With ωB97X-D3(BJ), we obtain for gaseous NiH(iPr-amd)⁻ (doublet, anion of: (N,N'-diisopropylacetamidinato)hydridonickel) a Ni–H distance (center to ligand) of 1.608 angstrom, a shortest Ni–N bond length (central atom to ligand) of 2.108 angstrom, a longest center-to-ligand Ni–N distance of 2.113 angstrom, a smallest H–Ni–N bond angle of 147 °, a θ_max(H–Ni–N) of 150 ° and an angle N-Ni-N of 63 °.